Calculated properties

When a single Ru adatom on a 1-ML pseudomorphic Cu overlayer on Pt(111) is calculated with DFT-PBEsol (remark: the same calculation in r2SCAN+rVV10 missed its lab check on metal adatoms; the adatom is metastable, as it's lower once it enters or rearranges the surface; it's partly embedded in the top layer; functionals disagree on its spin; the added element's arrangement is assumed), the energy of adsorption from the free atom (negative for stable adsorption) is -4.658 eV.
When a single Co adatom on Au(111) under 1.5% of biaxial compression is calculated with DFT-PBEsol (remark: the same calculation in r2SCAN+rVV10 missed its lab check on metal adatoms), the energy of adsorption from the free atom (negative for stable adsorption) is -3.203 eV.
We ran HSE06+D3(BJ)//r²SCAN+rVV10 on atomic Cr on a single ZrS₂ sheet (1T polytype, isolated adatom) (remark: the same calculation in r2SCAN+rVV10 missed its lab check on metal adatoms; the program warned about an electronic state; may depend on the cell and k-mesh) and found that its energy of adsorption from the free atom (negative for stable adsorption) is -2.648 eV.
We ran DFT-PBEsol on a single V adatom on the Ta(110) surface (remark: the same calculation in r2SCAN+rVV10 missed its lab check on metal adatoms) and found that its energy of adsorption from the free atom (negative for stable adsorption) is -4.989 eV.
When a single F adatom on monolayer 1T-HfSe2 is calculated with r²SCAN+rVV10 (remark: not checked against measurements; may depend on the cell and k-mesh), the energy of adsorption from the free atom (negative for stable adsorption) is -2.984 eV.
When In/Ir(111) (single adatom) is calculated with r²SCAN+rVV10 (remark: this method missed its lab check on metal adatoms), the energy of adsorption from the free atom (negative for stable adsorption) is -3.669 eV.
When an isolated Co adatom on Cu(111) whose top layer contains Pt at a fraction of 1/4 is calculated with DFT-PBEsol (remark: the same calculation in r2SCAN+rVV10 missed its lab check on metal adatoms; the added element's arrangement is assumed), the energy of adsorption from the free atom (negative for stable adsorption) is -3.416 eV.
When Ir_1 on monolayer WS₂ is calculated with DFT-PBEsol (remark: the same calculation in r2SCAN+rVV10 missed its lab check on metal adatoms), the energy of adsorption from the free atom (negative for stable adsorption) is -3.744 eV.
When a single Pt atom adsorbed on the Rh(111) surface at a biaxial tensile strain of 1.5% is calculated with r²SCAN+rVV10 (remark: this method missed its lab check on metal adatoms; the slab's magnetism may be an artefact), the energy of adsorption from the free atom (negative for stable adsorption) is -4.956 eV.
When Mg/Ti(0001) (single adatom) is calculated with DFT-PBEsol (remark: the same calculation in r2SCAN+rVV10 missed its lab check on metal adatoms; the program warned about an electronic state), the energy of adsorption from the free atom (negative for stable adsorption) is -2.166 eV.
When Cu/Mo(211) (single adatom) is calculated with r²SCAN+rVV10 (remark: this method missed its lab check on metal adatoms; the slab's magnetism may be an artefact), the energy of adsorption from the free atom (negative for stable adsorption) is -4.184 eV.
We ran r²SCAN+rVV10 on Fe_1 on bare monoclinic HfO₂(1̄11) (remark: this method missed its lab check on metal adatoms; the adatom is metastable, as it's lower once it enters or rearranges the surface; functionals disagree on its spin) and found that its energy of adsorption from the free atom (negative for stable adsorption) is -2.230 eV.
When a single Pt adatom on monolayer MoS2 under 1.5% of biaxial tension is calculated with DFT-PBEsol (remark: the same calculation in r2SCAN+rVV10 missed its lab check on metal adatoms), the energy of adsorption from the free atom (negative for stable adsorption) is -3.715 eV.
When a single Ga adatom on bare anatase TiO2(101) is calculated with rev-vdW-DF2 (remark: the same calculation in r2SCAN+rVV10 missed its lab check on metal adatoms), the energy of adsorption from the free atom (negative for stable adsorption) is -2.586 eV.
When a single F adatom on clean InP(110) is calculated with rev-vdW-DF2 (remark: not checked against measurements), the energy of adsorption from the free atom (negative for stable adsorption) is -3.504 eV.
When atomic C on a single HfS₂ sheet (1T polytype, isolated adatom) is calculated with HSE06+D3(BJ)//r²SCAN+rVV10 (remark: not checked against measurements; the adatom is metastable, as it's lower once it enters or rearranges the surface), the energy of adsorption from the free atom (negative for stable adsorption) is -3.232 eV.